Formula  Symmetry  System  Functional  Remark  Result
C14 Laves phase Cd₂Yb(101̄0)  -  slab thickness = 15.4 Å  hybrid DFT (HSE06)  -  work function φ 3.20 eV
β-RbCrCl3  C2/m  (100) surface, 6.0 Å film  SOGGA  not the ground state  ionisation energy 3.34 eV
Ga₃Sr₂(001)  Cmcm  slab thickness = 10.8 Å  DFT (r2SCAN)  -  mean distance to the closest neighbouring atom 2.809 angstrom; extent of the slab's atomic coordinates along the surface normal 9.174 angstrom; minimum nearest-neighbour distance 2.456 angstrom
C₂HfN₂Zr₃  Pmm2  Ti substitutional on Zr (TiZr) (site 3 of 3), sublattice concentration 1/12  OFR2  doubtful: it includes the strain energy of another functional's geometry  substitution energy 0.35 eV
O₄TaTi(001)  P2/c  slab thickness = 10.0 Å  v2-sregTM  -  E_vac − E_CBM 3.74 eV
AlIr₂Ti  I4/mmm  Ag substitutional on Ir (AgIr), sublattice concentration 1/16  optB88-vdW  -  DOS near EF (about ±0.4 eV) 0.373 states/eV per atom
CuSbS  Pnma  Bi substituting for Sb, 1 in 8  r2SCAN+D3(BJ)  -  substitution energy 0.15 eV
Al₃Mg₃RhSi₂  P31m  neutral Si antisite on the Mg site (SiMg), 54-atom simulation cell, with respect to the elemental phases  MACE-MPA-0 (machine-learned potential)  -  E_f 0.99 eV
CoFe₂Pt(100)  I4̄m2  slab thickness = 5.4 Å  DFT-PBEsol  -  DOS near EF (about ±0.2 eV) 1.124 states/eV per atom; spin polarization near EF -63.71 %; largest local spin magnetic moment μ_spin 2.994 μB
Al₂Pd  Fm3̄m  Pb substitutional on Al (PbAl), sublattice concentration 1/32  DFT-PBEsol  doubtful  DOS near EF (about ±0.4 eV) 0.332 states/eV per atom
Co₂Lu₃Mg₃Y  Pm  -  hybrid DFT (HSE06)  -  DOS near EF (about ±0.4 eV) 0.542 states/eV per atom; alloy formation enthalpy from the P2/m parent compounds Mg₃Y₄Co₂ and Mg₃Lu₄Co₂ 2.970 meV per atom
Pt₃Se₄Te₂  -  Bi substitutional on Pt (BiPt) (next to 3 Se and 3 Te) in a sheet, sublattice concentration 1/9  DFT (LDA)  doubtful  ionisation energy 4.99 eV
ordered MnAl₀.₇₅Ga₂.₂₅  P2/m  -  DFT-PBEsol  -  Ga–neighbour distance averaged over the 2 closest atoms 2.440 angstrom; Al–neighbour distance averaged over the 2 closest atoms 2.394 angstrom
FeGa₅Zr  P4/mmm  -  DFT (r2SCAN)  -  DOS near EF (about ±0.4 eV) 0.372 states/eV per atom
CuNiPdSn  I4̄m2  Ga substitutional on Sn (GaSn), sublattice concentration 1/8  r2SCAN+rVV10  -  DOS near EF (about ±0.4 eV) 0.396 states/eV per atom
BO₃Sb  -  Ti substitutional on Sb (TiSb) in a sheet, sublattice concentration 1/6  r2SCAN+D3(BJ)  doubtful  E_vac − E_CBM 2.64 eV